optB86b-vdW run on W2TiSi2C5 (space group R3m), +3% strain applied along the [0001] axis finished: DOS near E_F (about ±0.2 eV) = 0.361 states/eV per atom
DFT-r2SCAN run on AlP3 (space group R-3m) finished: DOS near E_F (about ±0.2 eV) = 0.050 states/eV per atom
DFT-r2SCAN run on AlB2-type HfB2 (space group P6/mmm), uniaxial [1-100] strain of +2%, laterally clamped finished: DOS near E_F (about ±0.2 eV) = 0.093 states/eV per atom, E_strained − E_unstrained = 7.336 meV atom⁻¹, uniaxial stress σ (positive in tension) = 11.60 GPa
DFT-HSE06 run on Ni2Cu2Sn (space group I4mm) finished: DOS near E_F (about ±0.2 eV) = 0.360 states/eV per atom, C11 = 124.8 GPa, C12 = 141.5 GPa, C13 = 129.8 GPa, C33 = 169.9 GPa, C44 = 55.98 GPa
DFT-HSE06 run on Hf3Zr (space group Pmm2) finished: DOS near E_F (about ±0.2 eV) = 0.491 states/eV per atom, mean carrier speed at the Fermi energy = 5.438 10⁵ m/s
DFT-r2SCAN run on Ba3AlO (space group Pm-3m), same cell size and shape as Ba3InO finished: DOS near E_F (about ±0.2 eV) = 0.973 states/eV per atom
DFT-PBEsol run on La2TiNbGe2 (space group P-4m2), (001) plane strained biaxially by +1% finished: DOS near E_F (about ±0.2 eV) = 1.073 states/eV per atom, E_strained − E_unstrained = 1.728 meV atom⁻¹, average of the two in-plane principal stresses (tension taken as positive) = 1.001 GPa
revTPSS run on Cu3AsSe3S (space group R3m) finished: DOS near E_F (about ±0.2 eV) = 0.387 states/eV per atom
r²SCAN+rVV10 run on YNi2Al (space group P4/mmm), same cell size and shape as ScNi2Al finished: DOS near E_F (about ±0.2 eV) = 0.541 states/eV per atom, mean carrier speed at the Fermi energy = 5.180 10⁵ m/s
DFT-HSE06 run on VAu (space group P4/nmm) finished: DOS near E_F (about ±0.2 eV) = 0.502 states/eV per atom, spin polarisation near the Fermi level = 15.45 %, highest spin moment of any atom = 1.107 μB
HSE06+D3(BJ) run on NbWSSe3 (space group P3m1), under biaxial strain of +1.6% in the (0001) plane, other dimensions fixed finished: DOS near E_F (about ±0.2 eV) = 0.391 states/eV per atom, E_strained − E_unstrained = 7.263 meV atom⁻¹, average of the two in-plane principal stresses (tension taken as positive) = 3.903 GPa
DFT-r2SCAN run on Mg2Co3Ga (space group R-3m), (0001) plane strained biaxially by -1% finished: DOS near E_F (about ±0.2 eV) = 0.327 states/eV per atom, spin polarisation near the Fermi level = -24.46 %, highest spin moment of any atom = 1.596 μB, E_strained − E_unstrained = 2.555 meV atom⁻¹, average of the two in-plane principal stresses (tension taken as positive) = -3.007 GPa
MS0 run on IrRh7 (space group Fm-3m) finished: DOS near E_F (about ±0.2 eV) = 1.151 states/eV per atom
DFT-r2SCAN run on Ba2LuWO6 (space group C2/m) finished: DOS near E_F (about ±0.2 eV) = 0.305 states/eV per atom
DFT-HSE06 run on NbTa2Mo5 (space group I4/mmm) finished: DOS near E_F (about ±0.2 eV) = 0.408 states/eV per atom
HSEsol+SOC run on PtCu2In (space group I-4m2) finished: DOS near E_F (about ±0.2 eV) = 0.263 states/eV per atom, mean carrier speed at the Fermi energy = 10.02 10⁵ m/s
DFT-r2SCAN run on Sc4CuPd3 (space group P4/mmm) (remark: doubtful) finished: DOS near E_F (about ±0.2 eV) = 0.528 states/eV per atom
OFR2 run on SrBa2Zn2Ga2 (space group R-3m) finished: DOS near E_F (about ±0.2 eV) = 0.824 states/eV per atom
DFT-HSE06 run on cubic TiAl3 finished: DOS near E_F (about ±0.2 eV) = 0.459 states/eV per atom, mean carrier speed at the Fermi energy = 6.253 10⁵ m/s
r²SCAN+rVV10 run on Y3Ru2Au (space group P4/mmm), +1.5% uniaxial strain along [100] finished: DOS near E_F (about ±0.2 eV) = 0.507 states/eV per atom, E_strained − E_unstrained = 1.651 meV atom⁻¹, uniaxial stress σ (positive in tension) = 1.726 GPa
DFT-PBEsol run on Ti6Al2C (space group P4/mmm), same cell size and shape as Ti6Ga2C finished: DOS near E_F (about ±0.2 eV) = 0.953 states/eV per atom
LAK run on TaRuIrCo (space group Pmmm) finished: DOS near E_F (about ±0.2 eV) = 0.772 states/eV per atom, mean carrier speed at the Fermi energy = 3.902 10⁵ m/s
DFT-r2SCAN run on AgLa2Y (space group I-4m2), same cell size and shape as MgLa2Y (remark: doubtful: the average over energy may be far from the value at the Fermi level itself, and can even change the other way) finished: DOS near E_F (about ±0.2 eV) = 1.687 states/eV per atom
DFT-PBEsol run on ordered Sn0.25Si0.75 (space group Pmma), -2% strain applied along the [001] axis finished: DOS near E_F (about ±0.2 eV) = 0.133 states/eV per atom, E_strained − E_unstrained = 2.169 meV atom⁻¹, uniaxial stress σ (positive in tension) = -1.448 GPa
DFT-r2SCAN run on Ag, (111) plane strained biaxially by -1.5% finished: DOS near E_F (about ±0.2 eV) = 0.253 states/eV per atom, mean carrier speed at the Fermi energy = 14.83 10⁵ m/s, directionally averaged bare plasma frequency = 9.393 eV, free-carrier plasma energy in the ab plane = 9.428 eV, ω_p ∥ c = 9.323 eV, ρ_0λ averaged over transport directions = 8.439 10⁻¹⁶ Ω m²; vs observed: unstrained Ag (Fm-3m): plasma energy 9.1 eV (300 K, infrared Drude fit), plasma energy 9.2 eV (optical constants), plasma energy 9.01 eV
vdW-DF3-opt2 run on La2Rh3Ge (space group R-3m), -1.5% biaxial strain in the (0001) plane finished: DOS near E_F (about ±0.2 eV) = 0.549 states/eV per atom, E_strained − E_unstrained = 5.779 meV atom⁻¹, average of the two in-plane principal stresses (tension taken as positive) = -3.211 GPa
SG4 run on CoSi (space group Pnma), (001) plane strained biaxially by +2.4% finished: DOS near E_F (about ±0.2 eV) = 0.729 states/eV per atom, E_strained − E_unstrained = 13.76 meV atom⁻¹, average of the two in-plane principal stresses (tension taken as positive) = 7.877 GPa
EV93 run on TiCr2 (space group Fd-3m), -0.5% uniaxial strain along [111] finished: DOS near E_F (about ±0.2 eV) = 0.521 states/eV per atom
DFT-PBEsol run on CuZn2Si (space group Pmm2), on the lattice of CuZn2Al finished: DOS near E_F (about ±0.2 eV) = 0.343 states/eV per atom, directionally averaged bare plasma frequency = 8.403 eV, ρ_0λ averaged over transport directions = 7.679 10⁻¹⁶ Ω m²
DFT-HSE06 run on ZrVGa (space group P4/nmm) finished: DOS near E_F (about ±0.2 eV) = 0.608 states/eV per atom
DFT (LDA) run on Zr3Pt2PdZn3 (space group P-62m) finished: DOS near E_F (about ±0.2 eV) = 0.655 states/eV per atom
r²SCAN+SOC run on Cr3MnSn2 (space group P4mm) finished: DOS near E_F (about ±0.2 eV) = 0.952 states/eV per atom